Simulation summary

At the r2SCAN level, NdSF (Cmme, #67) shows a largest spin moment on one atom of 2.710 μB.
At the r2SCAN level, Cs2SbOF5 (I4mm, #107) (cell parameters taken from Cs2BiOF5) shows a mean distance to the nearest neighbour of 2.212 Å and a mean distance from the Sb site to its 6 nearest neighbours of 1.934 Å.
At the HSE06+D3(BJ) level, HfSn2Se6 (C2/m, #12) shows a theoretical smallest direct gap of 1.124 eV.
According to LDA, Ta2Si (ditantalum silicide) (P63/mmc, #194) has a density of states within about 0.2 eV of the Fermi level of 0.721 states/eV per atom.
At the HISS level, Ti3Pb (Cmcm) shows a density of states within about 0.4 eV of the Fermi level of 0.685 states/eV per atom.
According to SevenNet-l3i5 (machine-learned potential), MgCdPb2N4 (I-4) has a volume of 16.6 Å³/atom.
According to LDA, AgInC4N4 (P-43m, #215) has a static dielectric constant of 3.1.
At the HSE06 level, ordered Ag3AuTe1.5Se0.5 (R3, #146) shows a theoretical band gap of 0.94 eV.
According to optB88-vdW, Ga4Bi3Sb (P-43m, #215) has a theoretical band gap of 0.00 eV.
According to PET-MAD-S 1.6 (machine-learned potential), Cu2HgPbS4 (I-42m, #121) has an elastic constant C44 of 28.74 GPa, a Poisson's ratio (Hill average) of 0.356, a longitudinal speed of sound in a polycrystal of 3.863 km/s, a transverse speed of sound in a polycrystal of 1.828 km/s and an elastic Debye temperature of 217.9 K.
At the r2SCAN+D3(BJ) level, Na2BaSnO4 (I-42m, #121) shows a hole mass (harmonic mean over directions) of 1.672 m_e and a highest zone-centre vibration of the computed cell of 642.9 cm⁻¹.
According to r2SCAN, fluorite-type strontium difluoride has a theoretical band gap of 7.56 eV.
According to LDA, ordered MgGe0.5Si0.5N2 (I-4, #82) has a volume of 10.9 Å³/atom.
According to PBEsol, CaNbNO2 (P4mm, #99) has a bulk modulus of 101 GPa.
At the PET-OMAD-S (machine-learned potential) level, CaAl2C2 (P-3m1) shows a shear modulus (Hill average) of 105.9 GPa, a Young's modulus (Hill average) of 247.5 GPa, an elastic constant C11 of 283.0 GPa, an elastic constant C12 of 65.60 GPa, an elastic constant C13 of 48.40 GPa and an elastic constant C33 of 236.9 GPa.
According to HSE06, Rb4MgP2 (R-3m, #166) (cell parameters taken from Rb4CdP2) has a theoretical band gap of 1.02 eV.
At the SevenNet-l3i5+D3(BJ) (machine-learned potential) level, HfMo2O8 (P-3m1) (remark: doubtful: the cell is unstable against strain in DFT) shows an elastic constant C11 of 56.56 GPa, an elastic constant C12 of 118.2 GPa, an elastic constant C13 of 22.71 GPa, an elastic constant C33 of 18.76 GPa and an elastic constant C44 of -28.36 GPa.
At the PBEsol level, Fe2Co (P-3m1, #164) (+1.5% (0001) biaxial strain) shows a net magnetic moment of 2.29 μB/atom.
At the vdW-DF2 level, TiRhCuSn (F-43m, #216) (remark: without LO-TO splitting) shows a highest zone-center phonon frequency of 169 cm-1.
At the HSE06 level, ScHfZr2N (P4/mmm) (remark: doubtful: it includes the strain energy of another functional's geometry) shows a formation energy of -0.73 eV/atom.
At the HSE06 level, CuSnBi (P63mc, #186) (at 1 GPa) (remark: doubtful: it relaxed to a cell whose proportions differ from the given one's by over 8%) shows a theoretical band gap of 0.00 eV.
According to LDA, BeO2 (beryllium peroxide) (Pa-3, #205) has a shear modulus (Hill average) of 184.7 GPa, a Young's modulus (Hill average) of 437.5 GPa, an elastic constant C11 of 400.1 GPa, an elastic constant C12 of 146.8 GPa and an elastic constant C44 of 237.8 GPa.
According to DD-r2SCANH, Y4S2TeSeH4 (C2/m) (on the lattice of La4S2TeSeH4) has a theoretical band gap of 2.87 eV.
At the PET-MAD-S 1.6 (machine-learned potential) level, LaZnAs (P63/mmc, #194) shows a lowest optical phonon at the zone centre (negative if imaginary) of -41.20 cm⁻¹.
At the PBEsol level, ScMoN3 (Cmcm, #63) (cell parameters taken from YMoN3) shows a lowest optical phonon at the zone centre (negative if imaginary) of 78.91 cm⁻¹.
At the PBEsol level, Cd3AsClI2 (Pm, #6) shows a bulk modulus of 20 GPa.
According to PBEsol, SrBiAsO6 (P312, #149) (-1.2% (0001) biaxial strain) has a lowest optical phonon at the zone centre (negative if imaginary) of 104.5 cm⁻¹.
At the r2SCAN+rVV10 level, BaHAt (P4/nmm, #129) shows a volume of 30.0 Å³/atom.
At the AM05 level, Hf4ZnGa (I422, #97) shows a volume of 18.8 Å³/atom.
According to HSE06, KLu2FeSe6 (R-3, #148) has a theoretical band gap of 0.00 eV.
At the MACE-MPA-0+D3(BJ) (machine-learned potential) level, Cs4H4TeS3 (Cm, #8) shows a volume of 28.7 Å³/atom.
At the r2SCAN+D3(BJ) level, montroydite (mercury monoxide) (Pnma, #62) (+1.12% shear deformation between [100] and [001]) (remark: without LO-TO splitting) shows a highest zone-center phonon frequency of 592 cm-1.